Relaxed structures from a DFT study of Sc on Al's site at the threading mixed (a+c) dislocation in AlN (P63mc)

They can include metastable forms and reference structures, such as a clean host or a free molecule. Learned potentials proposed many of the starting structures, and made any amorphous part.

The defect in the dipole's cell (Al335N336Sc, charge -2), relaxed in r2SCAN:
672
Lattice="18.421 -18.8895 1.8583 18.7425 18.8895 -2.6399 0 0 9.9566" pbc="T T T"
N 16.732 11.74 -1.468
N 22.904 11.656 -1.536
Al 27.495 7.228 -1.392
N 19.845 11.701 -1.416
Al 25.944 9.849 -1.257
N 21.581 14.378 -1.265
N 15.396 14.487 -1.271
Al 13.508 9.955 -1.17
N 18.511 14.425 -1.22
Al 24.44 7.206 -1.073
Al 26.074 4.574 -1.039
Al 15.115 7.213 -1.004
Al 22.879 9.872 -0.991
Al 24.468 12.518 -1.007
N 20.408 17.104 -0.955
Al 18.261 7.222 -0.885
Al 21.369 7.205 -0.908
Al 16.66 9.93 -0.941
Al 19.789 9.901 -0.886
Al 15.162 12.66 -0.914
N 17.327 17.168 -0.935
Al 27.882 2.019 -0.779
Al 16.835 4.522 -0.8
Al 19.958 4.524 -0.771
Al 23.038 4.521 -0.843
Al 18.307 12.609 -0.78
Al 21.412 12.572 -0.81
Al 31.387 1.275 -0.68
Al 24.839 1.847 -0.685
Al 29.6 -0.517 -0.561
Al 34.509 1.019 -0.616
Al 18.677 1.825 -0.582
Al 21.763 1.822 -0.61
Al 16.981 15.339 -0.562
Al 20.087 15.288 -0.556
Al 26.671 -0.819 -0.429
N 31.89 4.691 -0.263
Al 18.909 18.012 -0.253
Al 9.444 0.454 -0.07
Al 33.422 3.714 -0.071
N 7.097 4.407 -0.015
N 30.498 -4.255 0.096
Al 28.685 -3.51 0.078
Al 6.558 0.776 0.061
Al 3.502 0.867 0.073
Al 13.181 -3.683 0.244
N 8.833 7.081 0.292
Al 5.433 3.535 0.392
N 29.001 4.626 0.356
N 10.399 9.88 0.423
Al 30.402 -6.129 0.492
N 10.38 4.262 0.48
N 27.451 7.241 0.488
N 8.729 -4.673 0.647
Al 8.624 3.433 0.602
N 11.969 7.106 0.643
N 25.907 9.875 0.628
Al 11.773 -6.38 0.723
Al 7.196 6.203 0.696
N 13.531 9.927 0.748
N 7.181 -7.282 0.805
Al 30.576 3.832 0.761
N 26.061 4.555 0.843
N 24.421 7.209 0.814
Al 29.03 6.381 0.913
N 15.132 7.191 0.908
N 22.858 9.888 0.901
N 24.422 12.557 0.881
Al 10.262 -9.029 0.993
Al 10.281 -3.882 1.017
Al 32.212 -3.43 1.016
N 32.665 -1.542 0.96
N 13.679 4.409 0.961
N 23.044 4.511 1.05
Al 10.367 6.125 1.036
N 18.272 7.214 1.02
N 21.369 7.204 0.988
N 16.672 9.931 0.968
N 19.786 9.909 1.014
N 15.164 12.67 0.993
N 27.921 1.947 1.106
N 16.854 4.498 1.108
N 19.973 4.511 1.129
Al 27.48 8.996 1.057
N 18.296 12.627 1.124
N 21.384 12.598 1.086
Al 8.751 -6.422 1.218
N 5.836 -4.581 1.18
N 31.39 1.425 1.217
N 24.854 1.827 1.212
Al 11.94 8.977 1.178
N 29.563 -0.56 1.32
N 34.504 1.053 1.287
N 12.5 1.611 1.329
N 15.602 1.765 1.313
N 18.694 1.806 1.32
N 21.778 1.807 1.289
Al 25.99 6.34 1.319
Al 13.515 11.785 1.339
N 20.04 15.326 1.342
N 16.936 15.374 1.329
Al 27.637 3.738 1.403
Al 13.559 6.265 1.412
Al 24.413 8.981 1.382
N 7.802 -1.974 1.507
N 20.509 -0.902 1.522
N 23.585 -0.895 1.494
N 26.646 -0.834 1.463
Al 12.159 3.444 1.537
Al 22.931 6.307 1.548
Al 15.078 9.032 1.455
N 4.739 -1.838 1.617
N 11.318 -1.336 1.636
N 14.347 -0.994 1.638
N 17.43 -0.914 1.567
Al 34.269 -0.794 1.646
Al 24.617 3.632 1.638
Al 16.714 6.323 1.596
Al 19.839 6.318 1.636
Al 18.22 9.025 1.587
Al 21.333 8.994 1.561
Al 16.686 11.745 1.616
Al 22.914 11.652 1.553
N 18.868 18.058 1.644
N 22.328 -14.39 1.716
N 19.217 -14.332 1.738
Al 7.393 -3.755 1.742
N 19.229 -3.61 1.748
N 22.315 -3.615 1.713
N 25.424 -3.593 1.744
Al 15.32 3.589 1.715
Al 21.548 3.615 1.749
Al 19.828 11.695 1.664
Al 15.237 14.491 1.71
Al 31.322 -0.535 1.77
N 9.416 0.483 1.793
Al 18.449 3.62 1.773
N 33.397 3.789 1.8
Al 18.449 14.406 1.846
Al 21.552 14.359 1.817
N 16.164 -14.26 1.903
N 20.934 -11.686 1.876
N 24.078 -11.743 1.926
N 22.544 -9.024 1.927
N 20.93 -6.317 1.868
N 24.051 -6.327 1.891
N 16.169 -3.631 1.867
N 28.568 -3.478 1.94
Al 23.363 0.918 1.923
Al 26.456 0.988 1.854
Al 29.541 1.316 1.883
Al 18.848 -17.971 1.963
N 17.841 -11.641 1.985
N 19.429 -8.991 1.962
N 25.686 -9.041 2.036
N 17.84 -6.306 1.964
N 27.202 -6.285 2.045
Al 4.405 -3.647 1.995
N 6.565 0.814 1.95
Al 14.125 0.838 2.011
N 3.519 0.896 1.972
Al 17.193 0.903 1.988
Al 20.275 0.91 1.967
Al 33.029 2.006 2.04
N 16.346 -8.977 2.142
N 13.154 -3.759 2.111
Al 28.264 -1.647 2.145
Al 17.28 17.126 2.137
Al 20.367 17.076 2.117
Al 20.737 -15.297 2.224
N 14.78 -6.341 2.195
Al 19.009 -1.799 2.203
Al 22.089 -1.799 2.166
Al 25.178 -1.769 2.156
Al 11.176 0.523 2.179
Al 17.673 -15.249 2.313
N 14.776 -11.602 2.267
Al 15.943 -1.821 2.285
Al 9.485 -1.479 2.337
Al 6.348 -1.021 2.288
Al 3.249 -0.926 2.349
N 5.453 3.566 2.299
Al 22.476 -12.619 2.426
N 30.413 -6.246 2.376
Al 20.8 -4.506 2.367
Al 23.906 -4.5 2.369
Al 12.898 -1.97 2.402
Al 19.378 -12.58 2.461
Al 20.984 -9.903 2.512
Al 24.104 -9.933 2.546
N 13.272 -8.975 2.466
Al 19.404 -7.199 2.525
Al 22.503 -7.213 2.483
Al 17.735 -4.504 2.454
Al 27.048 -4.433 2.488
N 8.635 3.432 2.492
N 30.433 3.728 2.534
Al 17.904 -9.879 2.628
Al 25.644 -7.203 2.574
N 11.722 -6.348 2.602
N 7.216 6.21 2.605
Al 16.323 -12.534 2.659
N 11.732 -11.601 2.691
Al 27.246 -9.957 2.73
Al 16.347 -7.203 2.702
Al 14.719 -4.552 2.661
Al 8.193 1.593 2.652
Al 5.112 1.739 2.663
Al 2.029 1.799 2.672
Al 28.804 -7.142 2.826
N 10.155 -3.668 2.786
Al 31.97 4.612 2.844
N 28.966 6.354 2.794
N 8.831 8.895 2.788
Al 14.846 -9.856 2.897
N 10.212 -9.001 2.874
Al 30.32 -4.368 2.91
N 27.431 8.974 2.941
Al 13.302 -7.214 3.025
N 32.129 -3.455 2.968
Al 7.097 4.369 3.048
N 10.421 6.115 2.959
Al 13.304 -12.485 3.068
N 8.697 -6.368 3.096
Al 11.711 -4.561 3.117
N 11.976 8.948 3.096
N 25.934 6.312 3.205
N 13.547 11.801 3.247
Al 11.794 -9.862 3.285
N 27.534 3.675 3.268
N 13.59 6.241 3.322
N 24.377 8.966 3.271
N 12.146 3.447 3.431
N 22.891 6.285 3.443
Al 8.801 7.074 3.354
N 15.1 9.025 3.364
N 22.902 11.656 3.443
Al 10.269 -7.256 3.466
N 34.222 -0.77 3.529
N 24.55 3.599 3.53
Al 29.115 4.601 3.484
N 16.714 6.305 3.501
N 19.816 6.301 3.536
N 18.222 9.023 3.491
N 21.317 8.987 3.457
Al 10.36 9.876 3.498
N 16.706 11.768 3.524
N 7.295 -3.67 3.607
N 31.293 -0.539 3.641
N 15.301 3.563 3.622
N 21.499 3.586 3.648
Al 10.425 4.299 3.566
Al 27.498 7.224 3.586
N 19.839 11.704 3.563
N 15.417 14.58 3.646
N 18.416 3.593 3.677
Al 11.954 7.132 3.705
Al 25.945 9.848 3.721
N 18.521 14.434 3.749
N 21.584 14.379 3.711
Al 8.845 -4.632 3.765
N 23.305 0.887 3.824
N 26.398 0.959 3.755
N 29.5 1.286 3.765
Al 13.498 9.972 3.81
N 18.861 -17.941 3.865
Al 7.226 -7.266 3.902
N 4.341 -3.601 3.886
N 14.099 0.801 3.906
N 17.155 0.868 3.888
N 20.227 0.878 3.868
N 33.015 2.044 3.915
Al 26.074 4.575 3.938
Al 24.439 7.206 3.905
N 28.198 -1.671 4.033
Al 32.604 -1.71 4.024
Al 13.657 4.46 4.022
Al 15.112 7.219 3.973
Al 16.648 9.948 4.037
Al 22.878 9.873 3.987
Al 24.468 12.518 3.971
N 20.412 17.108 4.019
N 17.342 17.191 4.044
N 20.752 -15.27 4.126
N 18.96 -1.833 4.102
N 22.035 -1.83 4.067
N 25.117 -1.796 4.058
N 11.157 0.551 4.054
Al 23.036 4.523 4.135
Al 18.257 7.228 4.093
Al 21.368 7.207 4.071
Al 19.786 9.905 4.092
Al 15.124 12.742 4.054
N 17.676 -15.22 4.207
N 15.898 -1.862 4.181
N 9.43 -1.379 4.238
N 6.294 -0.967 4.19
N 3.199 -0.878 4.248
Al 27.879 2.014 4.193
Al 16.833 4.525 4.178
Al 19.956 4.526 4.207
Al 18.301 12.62 4.196
Al 21.411 12.574 4.167
N 22.483 -12.6 4.329
Al 5.843 -4.602 4.277
N 17.684 -4.534 4.347
N 20.75 -4.532 4.265
N 23.839 -4.528 4.273
N 12.878 -2.025 4.28
Al 34.471 0.972 4.346
Al 31.371 1.247 4.279
Al 24.831 1.853 4.291
N 19.375 -12.561 4.357
N 20.972 -9.899 4.411
N 19.37 -7.211 4.42
N 22.478 -7.227 4.385
N 26.915 -4.475 4.371
Al 29.56 -0.532 4.43
Al 12.502 1.682 4.399
Al 15.587 1.799 4.387
Al 18.674 1.826 4.396
Al 21.757 1.824 4.368
Al 20.097 15.292 4.42
Al 17.017 15.36 4.413
N 16.307 -12.51 4.545
N 17.879 -9.872 4.52
N 24.103 -9.937 4.453
N 25.622 -7.231 4.482
N 14.654 -4.589 4.545
Al 26.622 -0.8 4.548
N 8.144 1.655 4.543
Al 17.369 -17.035 4.593
N 16.3 -7.216 4.59
N 29.87 -4.562 4.628
Al 7.746 -2.047 4.605
Al 17.414 -0.889 4.645
Al 20.489 -0.885 4.6
Al 23.562 -0.875 4.574
N 1.988 1.844 4.571
N 5.073 1.786 4.562
N 28.765 -7.243 4.73
Al 4.701 -1.869 4.694
Al 11.288 -1.214 4.731
Al 14.334 -0.949 4.714
N 31.88 4.664 4.709
Al 18.925 18.022 4.728
Al 19.248 -14.373 4.821
Al 22.345 -14.42 4.79
N 14.806 -9.86 4.782
Al 19.215 -3.594 4.829
Al 22.286 -3.599 4.791
Al 25.364 -3.569 4.833
N 13.262 -12.493 4.944
N 13.243 -7.24 4.909
Al 20.925 -6.305 4.946
Al 28.463 -3.5 4.927
Al 9.442 0.454 4.909
Al 33.419 3.693 4.901
Al 16.217 -14.311 4.996
Al 24.074 -11.753 4.995
Al 20.948 -11.701 4.955
Al 19.442 -8.991 5.044
Al 22.542 -9.02 5.001
Al 17.847 -6.295 5.048
Al 24.035 -6.309 4.961
N 11.626 -4.64 4.985
Al 16.168 -3.606 4.954
Al 6.554 0.776 5.039
N 7.096 4.407 4.964
Al 17.874 -11.66 5.071
Al 25.672 -9.035 5.103
Al 27.18 -6.25 5.098
Al 3.495 0.866 5.051
N 11.746 -9.882 5.167
Al 16.374 -8.979 5.232
Al 13.18 -3.683 5.223
N 10.212 -7.287 5.346
Al 14.801 -6.323 5.29
N 29.031 4.596 5.345
N 8.832 7.08 5.273
Al 14.832 -11.63 5.364
Al 30.29 -6.148 5.43
Al 5.431 3.534 5.371
N 10.391 9.876 5.415
N 10.381 4.262 5.459
N 27.458 7.231 5.466
Al 13.316 -8.992 5.56
N 8.729 -4.674 5.626
Al 8.623 3.434 5.581
N 11.97 7.108 5.622
N 25.91 9.871 5.606
Al 11.773 -6.381 5.702
Al 7.195 6.202 5.676
N 13.535 9.939 5.726
Al 11.794 -11.635 5.791
N 7.181 -7.283 5.783
Al 30.601 3.751 5.766
N 26.063 4.555 5.819
N 24.423 7.207 5.793
N 32.724 -1.473 5.93
N 13.68 4.41 5.939
Al 29.04 6.361 5.886
N 15.132 7.194 5.886
N 16.671 9.937 5.944
N 22.86 9.886 5.879
N 24.426 12.554 5.858
Al 10.263 -9.031 5.972
Al 10.281 -3.883 5.995
N 23.044 4.512 6.028
Al 10.368 6.127 6.014
N 18.272 7.215 5.997
N 21.369 7.203 5.966
Al 27.483 8.988 6.033
N 19.788 9.908 5.992
N 15.176 12.726 5.968
N 27.918 1.946 6.08
N 16.854 4.499 6.086
N 19.972 4.511 6.107
N 18.308 12.631 6.101
N 21.389 12.597 6.064
Al 8.751 -6.423 6.196
N 5.837 -4.58 6.157
N 31.357 1.511 6.164
N 24.848 1.833 6.19
Al 11.945 8.982 6.153
N 29.558 -0.529 6.308
N 34.502 1.091 6.252
N 12.5 1.612 6.307
N 15.602 1.765 6.291
N 18.693 1.806 6.298
N 21.775 1.808 6.268
Al 25.993 6.338 6.297
Al 13.519 11.81 6.299
N 20.073 15.33 6.32
N 17.032 15.39 6.319
Al 32.436 -3.307 6.379
N 26.618 -0.807 6.441
Al 27.64 3.735 6.374
Al 13.56 6.266 6.39
Al 15.078 9.036 6.431
Al 24.416 8.98 6.36
N 17.326 -16.994 6.487
N 7.803 -1.974 6.485
N 17.428 -0.915 6.545
N 20.505 -0.902 6.501
N 23.575 -0.893 6.474
Al 12.159 3.445 6.515
Al 22.932 6.307 6.526
Al 21.335 8.993 6.539
Al 22.918 11.649 6.531
N 4.74 -1.837 6.594
N 11.318 -1.336 6.614
N 14.346 -0.994 6.617
Al 34.309 -0.743 6.631
Al 24.617 3.636 6.617
Al 16.714 6.324 6.573
Al 19.838 6.319 6.614
Al 18.22 9.026 6.563
Al 19.834 11.692 6.64
Al 16.69 11.751 6.577
N 18.902 18.07 6.625
N 22.325 -14.392 6.694
N 19.21 -14.339 6.716
Al 7.394 -3.755 6.719
N 19.224 -3.611 6.728
N 22.303 -3.615 6.695
N 25.39 -3.586 6.74
Al 31.327 -0.538 6.729
Al 15.32 3.589 6.693
Al 21.547 3.616 6.727
N 20.927 -6.318 6.847
N 16.167 -3.632 6.846
N 28.438 -3.399 6.788
N 9.416 0.484 6.772
Al 26.449 1.003 6.838
Al 18.448 3.62 6.751
N 33.392 3.805 6.777
Al 18.504 14.403 6.834
Al 21.571 14.356 6.797
Al 15.394 14.516 6.794
Al 18.833 -17.979 6.94
N 16.158 -14.271 6.88
N 20.932 -11.689 6.854
N 24.078 -11.743 6.905
N 19.428 -8.993 6.94
N 22.542 -9.025 6.905
N 17.838 -6.307 6.943
N 24.043 -6.325 6.869
N 6.565 0.815 6.928
N 3.52 0.898 6.949
Al 20.274 0.911 6.946
Al 23.36 0.921 6.902
Al 29.534 1.323 6.873
N 17.838 -11.645 6.963
N 25.686 -9.039 7.015
N 27.192 -6.265 7.018
Al 4.409 -3.646 6.972
Al 14.125 0.838 6.989
Al 17.192 0.903 6.967
Al 33.023 2.025 7.025
N 16.344 -8.98 7.121
N 13.154 -3.76 7.089
Al 22.086 -1.799 7.147
Al 25.171 -1.762 7.14
Al 28.237 -1.618 7.092
Al 17.324 17.143 7.119
Al 20.388 17.077 7.099
Al 20.732 -15.3 7.201
N 14.773 -11.611 7.247
N 14.779 -6.342 7.174
Al 19.007 -1.799 7.182
Al 11.176 0.524 7.157
Al 17.664 -15.263 7.287
Al 20.795 -4.508 7.347
Al 15.941 -1.822 7.263
Al 9.486 -1.479 7.315
Al 6.35 -1.02 7.266
Al 3.254 -0.923 7.326
N 5.455 3.569 7.278
Al 19.375 -12.584 7.438
Al 22.474 -12.62 7.405
N 13.272 -8.978 7.444
N 30.381 -6.246 7.364
Al 17.733 -4.506 7.433
Al 23.895 -4.502 7.354
Al 12.897 -1.97 7.38
Al 20.983 -9.905 7.49
Al 24.104 -9.932 7.523
Al 19.402 -7.201 7.503
Al 22.5 -7.215 7.46
Al 25.644 -7.196 7.541
Al 27.053 -4.405 7.451
N 8.635 3.434 7.47
N 30.435 3.742 7.547
Al 16.321 -12.542 7.638
Al 17.902 -9.882 7.607
N 11.722 -6.349 7.58
Al 14.718 -4.553 7.64
Al 8.193 1.595 7.631
Al 5.113 1.741 7.641
Al 2.031 1.804 7.65
N 7.221 6.218 7.585
N 11.735 -11.608 7.668
Al 27.241 -9.958 7.714
Al 16.346 -7.205 7.68
Sc 30.372 -4.139 7.72
Al 28.794 -7.139 7.788
N 10.156 -3.669 7.764
Al 31.969 4.631 7.827
N 28.963 6.363 7.768
Al 14.844 -9.862 7.875
N 10.214 -9.005 7.852
N 10.421 6.12 7.937
N 27.431 8.976 7.918
Al 13.3 -12.507 8.042
Al 13.302 -7.216 8.003
Al 7.099 4.374 8.027
N 8.699 -6.37 8.074
Al 11.711 -4.562 8.096
N 11.982 8.956 8.07
N 27.529 3.673 8.241
N 25.934 6.312 8.184
N 24.378 8.966 8.249
N 13.588 11.777 8.217
Al 11.795 -9.869 8.264
N 32.482 -3.215 8.264
N 13.59 6.242 8.3
Al 8.808 7.087 8.333
N 15.108 9.016 8.342
Al 10.27 -7.259 8.444
N 12.145 3.448 8.409
N 22.892 6.284 8.421
N 21.32 8.985 8.435
N 34.315 -0.679 8.519
N 24.552 3.595 8.51
Al 10.424 4.301 8.543
Al 29.1 4.615 8.454
N 16.716 6.302 8.479
N 19.819 6.298 8.514
N 18.229 9.013 8.467
Al 10.384 9.915 8.471
N 7.299 -3.67 8.584
N 31.344 -0.483 8.594
N 15.302 3.563 8.6
N 21.501 3.584 8.627
Al 8.848 -4.634 8.743
N 26.414 0.952 8.74
N 18.417 3.592 8.655
Al 11.953 7.136 8.682
N 18.861 -17.933 8.842
N 20.231 0.877 8.847
N 23.314 0.883 8.803
N 29.511 1.303 8.76
Al 7.229 -7.269 8.88
N 4.353 -3.601 8.863
N 14.1 0.801 8.884
N 17.157 0.867 8.866
N 33.03 2.071 8.908
N 22.052 -1.831 9.047
N 25.155 -1.799 9.042
N 28.271 -1.696 9.007
Al 32.732 -1.558 9.032
N 11.159 0.551 9.032
Al 13.656 4.46 9
N 20.753 -15.267 9.103
N 18.968 -1.833 9.081
N 17.676 -15.21 9.181
N 20.769 -4.53 9.246
N 15.901 -1.861 9.159
N 9.432 -1.379 9.217
N 6.3 -0.966 9.168
N 3.213 -0.876 9.226
N 19.376 -12.557 9.334
N 22.485 -12.597 9.307
Al 5.851 -4.604 9.255
N 17.691 -4.533 9.326
N 23.894 -4.524 9.259
N 12.88 -2.025 9.259
N 20.975 -9.896 9.39
N 24.109 -9.931 9.431
N 19.375 -7.208 9.399
N 22.487 -7.222 9.364
N 27.102 -4.456 9.383
Al 12.502 1.682 9.377
Al 15.588 1.799 9.366
N 16.308 -12.505 9.523
N 17.881 -9.87 9.498
N 25.645 -7.216 9.457
N 14.656 -4.588 9.523
N 8.146 1.656 9.522
N 1.999 1.849 9.549
N 5.079 1.787 9.54
Al 17.372 -17.02 9.57
N 27.266 -9.969 9.629
N 16.302 -7.214 9.568
Al 7.75 -2.049 9.584
Al 17.419 -0.89 9.623
Al 20.499 -0.887 9.579
Al 23.585 -0.88 9.553
N 28.83 -7.15 9.711
Al 4.71 -1.87 9.673
Al 11.29 -1.214 9.71
Al 14.336 -0.949 9.692
Al 19.249 -14.368 9.799
Al 22.346 -14.418 9.769
N 14.808 -9.856 9.76
Al 19.225 -3.594 9.807
Al 22.315 -3.6 9.769
Al 25.45 -3.572 9.803
N 13.262 -12.483 9.919
Al 20.95 -11.699 9.933
N 13.244 -7.239 9.887
Al 20.931 -6.304 9.925
Al 24.047 -6.309 9.943
Al 16.171 -3.606 9.931
Al 16.217 -14.305 9.974
Al 17.876 -11.658 10.049
Al 24.076 -11.748 9.974
Al 19.444 -8.989 10.022
Al 22.545 -9.017 9.98
Al 17.849 -6.294 10.027
N 11.626 -4.639 9.964
N 11.746 -9.879 10.145
Al 25.676 -9.027 10.083
Al 27.197 -6.255 10.094
Al 16.375 -8.976 10.21
Al 14.832 -11.625 10.338
N 10.212 -7.285 10.324
Al 14.802 -6.322 10.268
Al 13.316 -8.99 10.538
Al 11.792 -11.63 10.767
N 17.35 -16.968 11.469
